Calculated properties

r2SCAN on HSE06 geometries gives a magnesium–chlorine defect pair (Mg_Zr–Cl_O) in monoclinic ZrO2 (P2_1/c) (charge -2, spin 1/2, on the O site with 3 Zr at a mean 2.09 Å, about C1 symmetry, nucleus: Zr with 7 O at 2.05 to 2.29 Å, 3.29 Å from the atom with the most spin) a net unpaired spin inside the atomic Voronoi polyhedron of 0.040 electrons.

r2SCAN on HSE06 geometries predicts that molybdenum replacing silicon (Mo_Si) in 4H-SiC (P6_3mc) (4H polytype, charge 0, spin 1, on the quasi-cubic site of Si, about C3v symmetry, nucleus: Mo with 4 C at 2.02 to 2.07 Å, part of the defect and with the most spin) has a net unpaired spin inside the atomic Voronoi polyhedron of 1.516 electrons.

HSE06 predicts that a silicon–sulfur defect pair (Si_Ge–S_Ge) in Ge (at the measured lattice, charge +1, spin 1/2, about Cs symmetry, nucleus: Ge with 4 Ge at 2.44 to 2.45 Å, 6.09 Å from the atom with the most spin, mean of 2 alike) has a net unpaired spin inside the atomic Voronoi polyhedron of 0.022 electrons, a spin-up minus spin-down s occupation in the atom's PAW sphere of 0.003 electrons and a p contribution to the site's PAW-sphere spin magnetisation of 0.010 electrons.

PBEsol on HSE06 geometries predicts that an yttrium–titanium defect pair (Y_Al–Ti_Al) in AlN (charge -1, spin 1, about Cs symmetry, nucleus: Y with 5 N at 2.12 to 2.80 Å, part of the defect, 3.11 Å from the atom with the most spin) has a net unpaired spin inside the atomic Voronoi polyhedron of 0.094 electrons.

r2SCAN on HSE06 geometries gives selenium replacing oxygen (Se_O) in monoclinic HfO2 (P2_1/c) (charge +1, spin 1/2, on the O site with 3 Hf at a mean 2.08 Å, about C1 symmetry, nucleus: Se with 2 O at 2.44 to 2.55 Å and 4 Hf at 2.49 to 2.91 Å, part of the defect and with the most spin) (remark: this charge is never the stable one) a net unpaired spin inside the atomic Voronoi polyhedron of 0.515 electrons.

DD-PBE0 on HSE06 geometries predicts that a zinc–silicon defect pair (Zn_Ga–Si_As) in GaAs (charge -1, spin 1/2, about C3v symmetry, nucleus: Ga with 1 Si at 2.38 Å and 3 As at 2.46 to 2.49 Å, 2.38 Å from the atom with the most spin, mean of 3 alike) has a net unpaired spin inside the atomic Voronoi polyhedron of 0.014 electrons.

HSE06 gives La on Zr's site next to interstitial H in HfZrO4 (Pc) (polar orthorhombic phase, Hf and Zr in alternate (001) planes, charge +1, spin 1/2, about C1 symmetry, nucleus: La with 8 O at 2.30 to 2.91 Å and 1 H at 2.92 Å, part of the defect, 2.31 Å from the atom with the most spin) (remark: a lower, rearranged state exists) a net unpaired spin inside the atomic Voronoi polyhedron of 0.032 electrons, a spin-up minus spin-down s occupation in the atom's PAW sphere of 0.004 electrons, a p contribution to the site's PAW-sphere spin magnetisation of 0.019 electrons, an atomic d spin population ρd (PAW sphere) of 0.007 electrons and a f-electron spin density integrated over the atomic PAW sphere of 0.005 electrons.

PBEsol on HSE06 geometries gives B on Si's site next to Te on Si's site in diamond cubic Si (Fd-3m) (charge 0, spin 1/2, about Cs symmetry, nucleus: Te with 1 B at 2.40 Å and 3 Si at 2.64 to 2.66 Å, part of the defect, 2.66 Å from the atom with the most spin) (remark: the cell is far too small for this state; sensitive to the k-mesh) a net unpaired spin inside the atomic Voronoi polyhedron of 0.022 electrons.

r2SCAN on HSE06 geometries predicts that a phosphorus antisite on the gallium site (P_Ga) in GaP (charge -1, spin 1/2, about C3v symmetry, nucleus: Ga with 4 P at 2.36 Å, 7.77 Å from the atom with the most spin, mean of 6 alike) has a net unpaired spin inside the atomic Voronoi polyhedron of 0.006 electrons.

PBEsol on HSE06 geometries gives an yttrium–aluminum defect pair (Y_La–Al_La) in A-type La2O3 (charge -1, spin 1/2, about Cs symmetry, nucleus: La with 7 O at 2.36 to 2.72 Å, 6.96 Å from the atom with the most spin) a net unpaired spin inside the atomic Voronoi polyhedron of 0.006 electrons.